Simulation summary

We ran r2SCAN+rVV10 with HSE06 band edges on the fcc Ag(100)/cubic BP(100) interface (remark: this method failed a lab check: a barrier's change between two metals on one substrate) and found that its barrier height Φ_Bn is 1.26 eV and its barrier height Φ_Bp is 0.690 eV.

When the body-centered tetragonal In(101)/cubic BaO(100) interface is calculated with r2SCAN+rVV10 with HSE06 band edges (remark: this method failed a lab check: a barrier's change between two metals on one substrate), the barrier height Φ_Bn is 0.610 eV and the barrier height Φ_Bp is 2.62 eV.

We ran r2SCAN+rVV10 with HSE06 band edges on the hexagonal Nd(0001)/fluorite CaF2(111) interface, coincidence cell 2 (remark: this method failed a lab check: a barrier's change between two metals on one substrate; 4f levels left out) and found that its barrier height Φ_Bn is 1.73 eV and its barrier height Φ_Bp is 7.76 eV.

When the cubic TaN(100)/cubic CaO(100) interface, coincidence cell 2 is calculated with r2SCAN+rVV10 with HSE06 band edges (remark: this method failed a lab check: a barrier's change between two metals on one substrate), the barrier height Φ_Bn is 1.70 eV and the barrier height Φ_Bp is 3.61 eV.

When Pm-3m AuZn(111) on P63/mmc BN(0001) is calculated with r2SCAN+rVV10 with HSE06 band edges (remark: this method failed a lab check: a barrier's change between two metals on one substrate), the barrier height Φ_Bn is 2.64 eV and the barrier height Φ_Bp is 2.87 eV.

When ZrC deposited on GaP(110) is calculated with r2SCAN with HSE06 band edges (remark: this method failed a lab check: a barrier's change between two contacts on one III–V crystal; this method failed a lab check: a barrier's change between two nitrides or other such compounds on Si or Ge), the barrier height Φ_Bn is 1.23 eV and the barrier height Φ_Bp is 1.00 eV.

We ran r2SCAN with HSE06 band edges on WSi2 deposited on In2AsP(110) (remark: this method failed a lab check: a barrier's change between two contacts on one III–V crystal; this method failed a lab check: a barrier's change between two nitrides or other such compounds on Si or Ge) and found that its barrier height Φ_Bn is -0.294 eV and its barrier height Φ_Bp is 1.05 eV.

We ran r2SCAN+rVV10 with HSE06 band edges on I4/mmm In(110) on P21/c HfO2(11-1), fit 2 (remark: this method failed a lab check: a barrier's change between two metals on one substrate) and found that its barrier height Φ_Bn is 1.79 eV and its barrier height Φ_Bp is 3.88 eV.

When the hexagonal La(0001)/tetragonal GeO2(110) interface is calculated with r2SCAN+rVV10 with HSE06 band edges (remark: this method failed a lab check: a barrier's change between two metals on one substrate), the barrier height Φ_Bn is 0.208 eV and the barrier height Φ_Bp is 3.54 eV.

When ZrC deposited on ZnTe(001) is calculated with r2SCAN with HSE06 band edges (remark: this method failed a lab check: a barrier's change between two contacts on one III–V crystal; this method failed a lab check: a barrier's change between two nitrides or other such compounds on Si or Ge), the barrier height Φ_Bn is 0.636 eV and the barrier height Φ_Bp is 1.32 eV.

When monolayer WSSe (Se side down) on PtTe2 is calculated with r2SCAN+rVV10 with HSE06 band edges (remark: this method failed a lab check: a barrier's change between two contacts, against spectra), the barrier height Φ_Bn is 1.05 eV and the barrier height Φ_Bp is 0.883 eV.

We ran r2SCAN+rVV10 with HSE06 band edges on Ni(001) on top of bixbyite-structured In2O3(110) and found that its barrier height Φ_Bn is -0.120 eV.

We ran r2SCAN with HSE06 band edges on YAs deposited on ZnTe(001) (remark: this method failed a lab check: a barrier's change between two contacts on one III–V crystal; this method failed a lab check: a barrier's change between two nitrides or other such compounds on Si or Ge) and found that its barrier height Φ_Bn is 0.968 eV and its barrier height Φ_Bp is 0.991 eV.

When the trigonal Co2AlSi2(01-11)/rock-salt MgO(100) interface is calculated with r2SCAN+rVV10 with HSE06 band edges (remark: this method failed a lab check: a barrier's change between two metals on one substrate), the barrier height Φ_Bn is 2.74 eV and the barrier height Φ_Bp is 3.95 eV.

We ran r2SCAN with hybrid band edges on the amorphous Si0.8La0.2O1.38N0.35/4H-SiC interface (remark: a learned potential made the glass; this method failed a lab check: barrier for electrons) and found that its electron injection barrier is 2.15 eV.

We ran r2SCAN+rVV10 with HSE06 band edges on the orthorhombic TiSi(210)/tetragonal SnO2(100) interface (remark: this method failed a lab check: a barrier's change between two metals on one substrate) and found that its barrier height Φ_Bn is -0.423 eV and its barrier height Φ_Bp is 3.28 eV.

We ran r2SCAN+rVV10 with HSE06 band edges on the orthorhombic Ag3Sn(001)/β-TeO3(10-11) interface (remark: this method failed a lab check: a barrier's change between two metals on one substrate) and found that its barrier height Φ_Bn is -0.205 eV and its barrier height Φ_Bp is 3.35 eV.

When Nb(110) on ZrO2(100) (polar orthorhombic hafnia structure) is calculated with r2SCAN+rVV10 with HSE06 band edges, the barrier height Φ_Bn is 1.24 eV.

We ran r2SCAN+rVV10 with HSE06 band edges on Pt(001) on top of CaO(001) and found that its barrier height Φ_Bn is 3.33 eV.

We ran r2SCAN+rVV10 with HSE06 band edges on the fcc Pt(111)/cubic KCl(100) interface, coincidence cell 2 (remark: this method failed a lab check: a barrier's change between two metals on one substrate) and found that its barrier height Φ_Bn is 3.64 eV and its barrier height Φ_Bp is 2.95 eV.

We ran r2SCAN+rVV10 with HSE06 band edges on a W(110) contact to single-layer PtTe2 (remark: the sheet didn't stay whole; this method failed a lab check: a barrier's change between two contacts, against spectra) and found that its barrier height Φ_Bn is 1.05 eV and its barrier height Φ_Bp is -0.395 eV.

When the tetragonal Zr2Si(211)/rock-salt LiF(100) interface is calculated with r2SCAN+rVV10 with HSE06 band edges (remark: this method failed a lab check: a barrier's change between two metals on one substrate), the barrier height Φ_Bn is 4.59 eV and the barrier height Φ_Bp is 7.26 eV.

When Ir(001) on ZrO2-ended BaZrO3(001) (cubic perovskite structure) is calculated with r2SCAN+rVV10 with HSE06 band edges, the barrier height Φ_Bn is 2.22 eV.

We ran r2SCAN+rVV10 with HSE06 band edges on the body-centered tetragonal In(101)/cubic BP(111)A interface, coincidence cell 3 (remark: this method failed a lab check: a barrier's change between two metals on one substrate) and found that its barrier height Φ_Bn is 1.55 eV and its barrier height Φ_Bp is 0.402 eV.

When the tetragonal W5Si3(100)/4H SiC(10-10) interface is calculated with r2SCAN+rVV10 with HSE06 band edges (remark: this method failed a lab check: a barrier's change between two metals on one substrate), the barrier height Φ_Bn is 1.54 eV and the barrier height Φ_Bp is 1.61 eV.

When P63/mmc Ti(0001) on Fm-3m LiCl(100) is calculated with r2SCAN+rVV10 with HSE06 band edges (remark: this method failed a lab check: a barrier's change between two metals on one substrate), the barrier height Φ_Bn is 2.13 eV and the barrier height Φ_Bp is 5.76 eV.

We ran r2SCAN+rVV10 with HSE06 band edges on the cubic La(100)/rhombohedral Al2O3(11-23) interface (remark: this method failed a lab check: a barrier's change between two metals on one substrate) and found that its barrier height Φ_Bn is 3.33 eV and its barrier height Φ_Bp is 4.86 eV.

We ran r2SCAN+rVV10 with HSE06 band edges on the fcc Ag(100)/monoclinic TaON(11-1) interface (remark: this method failed a lab check: a barrier's change between two metals on one substrate) and found that its barrier height Φ_Bn is 0.221 eV and its barrier height Φ_Bp is 2.86 eV.

When Na on InAs(110) is calculated with r2SCAN with HSE06 band edges (remark: this method failed a lab check: a barrier's change between two contacts on one III–V crystal; this method failed a lab check: a barrier's change between two nitrides or other such compounds on Si or Ge), the barrier height Φ_Bn is -0.696 eV and the barrier height Φ_Bp is 0.945 eV.

When Yb deposited on Ge(110) is calculated with r2SCAN with HSE06 band edges (remark: this method failed a lab check: a barrier's change between two nitrides or other such compounds on Si or Ge), the barrier height Φ_Bn is 0.550 eV and the barrier height Φ_Bp is 0.103 eV.

We ran r2SCAN+rVV10 with HSE06 band edges on Im-3m Li(110) on P21/m PbTi3O7(001) (remark: this method failed a lab check: a barrier's change between two metals on one substrate) and found that its barrier height Φ_Bn is 0.837 eV and its barrier height Φ_Bp is 2.45 eV.

When Fe(110) on top of MgF2(101) is calculated with r2SCAN+rVV10 with HSE06 band edges, the barrier height Φ_Bn is 3.16 eV.